First-principles data

| compound | space group | case | method | remark | formation enthalpy [eV] |
|---|---|---|---|---|---|
| Nb₃Mo₃PtAl | R3, no. 146 | V_{Pt} (q = 0) center, 32-atom supercell, elemental reference states | PET-MAD-S 1.6 (machine-learned potential) | - | 4.7 |
| ordered AlSCl₀.₅Br₀.₅ | Cm, no. 8 | V_{Br} (q = 0) center, 36-atom supercell, elemental reference states | revTPSS | doubtful: it includes the strain energy of another functional's geometry | 2.9 |
| GaAlPSb | P-4m2 | neutral P-on-Ga antisite, 32-atom cell, from the pure elements | GGA-PBEsol | - | 1.9 |
| Sc₅S₇ | C2/m, no. 12 | V_{S} (q = 0) center (site 2 of 4), 36-atom supercell, Sc-rich conditions | HSE | doubtful: it includes the strain energy of another functional's geometry | 0.7 |
| Nb₃Mo₅ | Im3̄m, no. 229 | Mo_{Nb} (q = 0) center, 32-atom supercell, Nb-rich conditions | HSE | doubtful: it includes the strain energy of another functional's geometry | 0.5 |
| TaW₄N₅ | P6̄m2, no. 187 | Ta_{W} (q = 0) center (site 2 of 2), 40-atom supercell, elemental reference states | HSE | doubtful: it includes the strain energy of another functional's geometry | -2.7 |
| Pb₃SnSe₃Te | P4mm, no. 99 | Pb_{Te} (q = 0) center, 32-atom supercell, elemental reference states | r²SCAN+rVV10 | doubtful | 1.7 |
| Hf₅ZrN₅ | C2/m, no. 12 | V_{Hf} (q = 0) center (site 3 of 3), 33-atom supercell, elemental reference states | vdW-DF2 | doubtful: it includes the strain energy of another functional's geometry | 1.6 |
| Ba2Au3InGa4 | P-4m2 | neutral Ga-on-Au antisite (5-fold site), 30-atom cell, from the pure elements | r²SCAN | - | 0.3 |
| ordered Ga₀.₈₇₅Al₀.₁₂₅P | Cm, no. 8 | V_{P} (q = 0) center (site 4 of 8), 32-atom supercell, elemental reference states | MACE-MPA-0+D3(BJ) (machine-learned potential) | - | 2.2 |
| Ta₅WAl₂C₄ | P3̄m1, no. 164 | V_{W} (q = 0) center, 48-atom supercell, elemental reference states | r²SCAN | - | 0.7 |
| Ag6Cu | I4/mmm | neutral Cu vacancy, 35-atom cell, Cu-rich | r²SCAN | - | 0.4 |
| Ti₂Ni₉Sb | P4/mmm, no. 123 | Bᵢ (q = 0) center, 48-atom supercell, elemental reference states | LDA | doubtful: it includes the strain energy of another functional's geometry | -0.4 |
| CrGa₄ | Im3̄m, no. 229 | V_{Ga} (q = 0) center, 25-atom supercell, Ga-rich conditions | PET-OMat-S (machine-learned potential) | - | 2.4 |
| ordered CsBr₀.₆I₀.₄ | C2/m, no. 12 | V_{Br} (q = 0) center (5-fold site), 30-atom supercell, elemental reference states | r²SCAN+D3(BJ)-ATM | doubtful: it includes the strain energy of another functional's geometry | 4.4 |
| ordered Ba₀.₅Sr₀.₅AgSb | P3̄m1, no. 164 | V_{Sb} (q = 0) center, 24-atom supercell, elemental reference states | GGA-PBEsol | - | 3.1 |
| ordered Ta₀.₁₂₅Nb₀.₈₇₅ | I4/mmm, no. 139 | Nb_{Ta} (q = 0) center, 32-atom supercell, Ta-rich conditions | GGA-PBEsol | - | 0.0 |
| Nb₃Mo | P4/mmm, no. 123 | V_{Nb} (q = 0) center (next to 4 Mo and 4 Nb), 32-atom supercell, Mo-rich conditions | r²SCAN | - | 3.5 |
| Ag₂ZnSnS₂Te₂ | Fmm2, no. 42 | V_{S} (q = 0) center, 32-atom supercell, elemental reference states | r²SCAN | - | 1.8 |
| Pd₂Se₃ | R3̄c, no. 167 | Se_{Pd} (q = 0) center, 30-atom supercell, Se-rich conditions | HSE | doubtful: it includes the strain energy of another functional's geometry | 1.6 |
| ScNb₂Si₂ | P4/mbm, no. 127 | Nb_{Sc} (q = 0) center, 30-atom supercell, elemental reference states | PET-OMat-S (machine-learned potential) | - | 0.4 |
| ScSbO₄ | I4₁md, no. 109 | V_{Sc} (q = 0) center, 24-atom supercell, elemental reference states | r²SCAN | - | 15.3 |
| ordered LaRh₂Ge₁.₅Si₀.₅ | P4̄m2, no. 115 | Ge_{Rh} (q = 0) center (site 1 of 3), 40-atom supercell, elemental reference states | HSE | doubtful: it includes the strain energy of another functional's geometry | 2.0 |
| Ta₅NbC₆ | P3̄m1, no. 164 | V_{Ta} (q = 0) center (site 2 of 3), 48-atom supercell, elemental reference states | MACE-MPA-0 (machine-learned potential) | - | 3.9 |
| Hf₃AlCN | P3̄m1, no. 164 | V_{Hf} (q = 0) center (next to 6 N), 48-atom supercell, elemental reference states | BEEF-vdW | doubtful: it includes the strain energy of another functional's geometry | 2.3 |
| Au5Ag | Amm2 | neutral B interstitial, 36-atom cell, Ag-rich | GGA-PBEsol | doubtful | 1.2 |
| RbKAgP | Amm2, no. 38 | P_{Ag} (q = 0) center, 32-atom supercell, elemental reference states | PET-OMAD-S (machine-learned potential) | - | 0.6 |
| Sr2Cu2ZrSe5 | C2/m | neutral Se interstitial, 30-atom cell, from the pure elements | r²SCAN | - | 1.6 |
| La6CoTe2 | P31m | neutral Co-on-Te antisite, 27-atom cell, from the pure elements | PET-OMat-S (machine-learned potential) | - | 3.8 |
| ordered In₀.₅Ga₀.₅P₀.₇₅As₀.₂₅ | Fmm2, no. 42 | Asᵢ (q = 0) center, 32-atom supercell, elemental reference states | r²SCAN+D3(BJ) | doubtful: it includes the strain energy of another functional's geometry | 2.9 |
| titanium trisulphide (TiS₃) | - | S_{Ti} (q = 0) center in a sheet, 32-atom supercell, Ti-rich conditions | HSE | - | 8.9 |
| BaPtAl₂ | R3m, no. 160 | V_{Al} (q = 0) center (site 2 of 2), 32-atom supercell, elemental reference states | r²SCAN+SOC | doubtful: it includes the strain energy of another functional's geometry | 1.2 |